Ga₂S₂Se (No. 164), at 4 GPa | LDA | electronic DOS in a window of about ±0.2 eV centered on the Fermi energy 0.451 states/eV per atom
ordered Ta₀.₅Nb₀.₅Ru (No. 123), (001) plane strained biaxially by -2.4% | PBE | electronic DOS in a window of about ±0.2 eV centered on the Fermi energy 0.810 states/eV per atom | ⟨σ∥⟩ (tension positive) -7.533 GPa